[r²SCAN on r²SCAN+rVV10 geometries] amorphous Ta2O5, reaction Ta-O + HBr → Ta-Br + H-O of one molecule with one Ta-O bond, at one 2.01 Å bond picked for a low transition state, with the attacked Ta bonded to 5 O, and the leaving O to 3 Ta at angles of 100° and 141° to the bond (remark: not checked against measurements; a learned potential made the glass; the search is unsure in glasses with a metal): reactant complex energy with respect to the isolated molecule and the empty glass = 0.76 eV
[r²SCAN on r²SCAN+rVV10 geometries] B/P co-doped amorphous silica (3 B and 2 P per 14 Si, Si28B6P4O75 supercell), reaction Si-O + HCl → Si-Cl + H-O of one molecule with one Si-O bond, for cleavage of one 1.61 Å bond selected for a low transition-state energy, where the attacked Si has 4 O neighbors and the departing O has 2 Si neighbors, with an Si–O–Si angle of 140° (remark: not checked against measurements; the glass is a bond-switching model): reactant complex energy with respect to the isolated molecule and the empty glass = 0.30 eV
[PBE0-D3(BJ) on r²SCAN+rVV10 geometries] organosilicate glass (SiCOH) with CH3/Si = 1/3 (Si30C10O55H30 model), reaction Si-O + H2S → Si-SH + H-O of one molecule with one Si-O bond, for cleavage of one 1.62 Å bond selected for a low transition-state energy, where the attacked Si has 4 O neighbors and the departing O has 2 Si neighbors, with an Si–O–Si angle of 122° (remark: not checked against measurements; the glass is a bond-switching model): reactant complex energy with respect to the isolated molecule and the empty glass = -0.48 eV
[rev-vdW-DF2 on r²SCAN+rVV10 geometries] H-free amorphous silicon oxycarbide with 9 at.% C (Si42C10O64 model), reaction Si-O + HBr → Si-Br + H-O of one molecule with one Si-O bond, one site picked for a low-lying TS, d(Si–O) = 1.68 Å, ∠Si–O–Si = 125°, attacked Si bound to 3 O + 1 C, leaving O to 2 Si (remark: not checked against measurements; the glass is a bond-switching model): reactant complex energy with respect to the isolated molecule and the empty glass = -0.50 eV
[PBE0-D3(BJ) on r²SCAN+rVV10 geometries] Si44O66 model of amorphous SiOₓ with x = 1.5, reaction Si-O + HCl → Si-Cl + H-O of one molecule with one Si-O bond, single representative bond, d(Si–O) = 1.63 Å, ∠Si–O–Si = 146°, attacked Si bonded to 3 O + 1 Si, leaving O to 2 Si (remark: not checked against measurements; the glass is a bond-switching model): reactant complex energy with respect to the isolated molecule and the empty glass = 0.19 eV
[rev-vdW-DF2 on r²SCAN+rVV10 geometries] glassy Hf2Si2O5N2, reaction Hf-O + NH3 → Hf-NH2 + H-O of one molecule with one Hf-O bond, at one 1.89 Å bond picked as typical, with the attacked Hf bonded to 3 O and 2 N, and the leaving O to 1 Si and 1 Hf at an angle of 157° to the bond (remark: not checked against measurements; a learned potential made the glass; the search is unsure in glasses with a metal): reactant complex energy with respect to the isolated molecule and the empty glass = -0.51 eV
[rev-vdW-DF2 on r²SCAN+rVV10 geometries] glassy MgSiO3, reaction Mg-O + H2 → Mg-H + H-O of one molecule with one Mg-O bond, a single bond of length 1.91 Å selected for low TS energy, target Mg bound to 5 O, departing O bound to 1 Si plus 2 Mg at 88° and 170° from the bond (remark: not checked against measurements; a learned potential made the glass; other bonds change too; the search is unsure in glasses with a metal): reactant complex energy with respect to the isolated molecule and the empty glass = -0.19 eV
[r²SCAN on r²SCAN+rVV10 geometries] amorphous SiO2 of low density, reaction Si-O + NH3 → Si-NH2 + H-O of one molecule with one Si-O bond, at one 1.61 Å bond picked as typical, with the attacked Si bonded to 4 O, and the leaving O to 2 Si at an angle of 146° to the bond (remark: not checked against measurements; the glass is a bond-switching model; the starting state may be no true minimum): reactant complex energy with respect to the isolated molecule and the empty glass = -0.26 eV